crystal & case & functional & remark & result \\
\hline
vacuum-separated HfO$_{2}$ (001) slab containing 6 cation layers and constructed from the monoclinic structure (space group P21/c) & NH substituted for O on both faces, 1 per face per 26 Å² cell & HSE06 on r2SCAN+rVV10 geometries & this method missed its lab check; sensitive to the arrangement of H; the k-mesh can miss a band edge & ionisation energy (from the bulk band edge, mean of both faces) 7.46 eV \\
freestanding (001)-oriented ZrO$_{2}$ thin film 2 cation layers thick, cut from the ferroelectric orthorhombic Pca2_1 phase & polar axis along c, bare slab, optimized in-plane lattice constants, areas and face labels from the as-cut cell and its polarization & r2SCAN+rVV10 & not checked against measurements; the film left that phase as it relaxed, and what it became depends on the search; the k-mesh can miss a band edge & ionisation energy (polarization's positive face) 8.59 eV; ionisation energy (polarization's negative face) 8.59 eV; electron affinity (polarization's positive face) 3.51 eV; electron affinity (polarization's negative face) 3.51 eV; theoretical band gap (counting any surface states) 5.08 eV \\
vacuum-separated Hf$_{0.5}$Zr$_{0.5}$O$_{2}$ (111) slab containing 5 cation layers and constructed from the monoclinic structure (space group P21/c) & 1 × (2 N replacing 3 O) per 49 Å² on each of the two faces, Hf planes alternating with Zr planes & r2SCAN+rVV10 & not checked against measurements; the k-mesh can miss a band edge & ionisation energy (face with the higher vacuum level) 6.17 eV; ionisation energy (face with the lower vacuum level) 6.09 eV; electron affinity (face with the higher vacuum level) 2.42 eV; electron affinity (face with the lower vacuum level) 2.34 eV; theoretical band gap (counting any surface states) 3.75 eV \\